A neutral Mg antisite on the Sn site in MgSc$_2$Sn in P4/mmm (32-atom supercell, elemental reference states) was studied in r2SCAN+D3(BJ), where its formation energy equals 1.88 eV.
The (100) surface of Ag2CdSiTe4 in I-42m (9.4 Å film) was studied in MS-PBEl, where its ionization energy equals 5.22 eV.
Al$_2$Mg$_3$Zn$_9$ in Immm was studied in MACE-MPA-0 (machine-learned potential), where its lowest optical phonon at the zone centre (negative if imaginary) equals 32.02 cm⁻¹.
AgCaSr(001) in C2/m (slab thickness = 14.5 Å) was studied in r²SCAN, where its mean distance to the nearest neighbour equals 3.100 Å, its distance between the film's outermost nuclei equals 13.35 Å and its shortest distance between two atoms equals 2.921 Å.
Within PET-MAD-S 1.6 (machine-learned potential), La incorporated on the Sr sublattice in AlBaSrZn in R3m (site fraction 1/7) is found to have a substitution energy of -0.06 eV.
Ni$_3$TiZn$_2$(110) in P4/mmm (slab thickness = 7.7 Å) was studied in r²SCAN, where its work function equals 4.36 eV.
Within r²SCAN, a neutral Cr antisite on the Ni site in As$_2$BaCrNi in I-4m2 (25-atom supercell, elemental reference states) (remark: doubtful) is found to have a formation energy of 0.47 eV.
Within BLYP, CuInNbRh(110) in F-43m (slab thickness = 11.1 Å) (remark: doubtful: it includes the strain energy of another functional's geometry) is found to have a surface energy of 1.17 J/m².
Within SevenNet-0 (machine-learned potential), O substituting for N in TaN in I41md (1 in 18) is found to have a substitution energy of -0.52 eV.
Within TASK, Al$_2$Ga$_2$PSb$_3$(010) in Cm (slab thickness = 10.5 Å) is found to have an ionization energy of 5.04 eV.
Within r²SCAN, a neutral Y vacancy in Y2AuZn7 in P-4m2 (30-atom cell) is found to have a density of states within about 0.4 eV of the Fermi level of 0.495 states/eV per atom.
Within GGA-PBEsol, TaTi$_4$W$_{13}$ in P3m1 (dopants on nearby sites) is found to have a density of states within about 0.4 eV of the Fermi level of 0.772 states/eV per atom.
A (100) surface slab of CoMnSn$_4$ (roughly 10 Å in thickness, outermost Sn sites occupied by Al) was studied in HSE, where its magnetic moment equals 0.84 μB per atom.
GePt$_2$Si$_2$(010) in P2$_1$/m (slab thickness = 3.6 Å) was studied in r²SCAN (remark: doubtful), where its density of states within about 0.2 eV of the Fermi level equals 0.275 states/eV per atom.
Within DFT-LDA, the (100) surface of KHSe3 in P-1 (6.3 Å film) is found to have an ionization energy of 4.68 eV.
Within GGA-PBEsol, Sc$_6$Se$_5$Zn in C2/m is found to have a volume of 19.6 Å³ per atom.
The (001) surface of Au3In in Pmmn (15.4 Å film) was studied in OFR2, where its density of states within about 0.2 eV of the Fermi level equals 0.298 states/eV per atom.
Within mBEEF, AsMgPPd$_5$Y in P4mm is found to have a density of states within about 0.4 eV of the Fermi level of 0.274 states/eV per atom.
Within GGA-PBEsol, In$_2$Pd$_2$RhSnY$_3$ in Amm2 is found to have a density of states within about 0.2 eV of the Fermi level of 0.679 states/eV per atom, a shear modulus (Hill average) of 37.72 GPa, a Young's modulus (Hill average) of 100.9 GPa, a Poisson's ratio (Hill average) of 0.338, a longitudinal speed of sound in a polycrystal of 4.331 km/s and a transverse speed of sound in a polycrystal of 2.143 km/s.
A neutral Na vacancy in Ga$_2$GeNa$_2$Se$_6$ in Fdd2 (supercell of 44 atoms) was studied in HSE, where its mean outward shift of the defect site's first shell of neighbours equals -0.386 Å and its largest shift of a host atom equals 0.923 Å.
Within r2SCAN+rVV10, MnNiS$_2$Se$_2$ in Cm is found to have a magnetic moment of 0.44 μB per atom.
Within DD-RSH-CAM, Br$_6$GeRbSc in P312 is found to have a theoretical widest gap near the Fermi level of 5.415 eV and a theoretical gap between filled and empty levels of 5.415 eV.
Within GGA-PBEsol, a neutral Mo vacancy in a sheet of MoS$_4$W (supercell of 24 atoms) is found to have an electron affinity of 5.55 eV.
Within DFT-LDA, a neutral N vacancy in LaN$_2$ in I4/mmm (supercell of 24 atoms) is found to have a density of states within about 0.4 eV of the Fermi level of 0.540 states/eV per atom.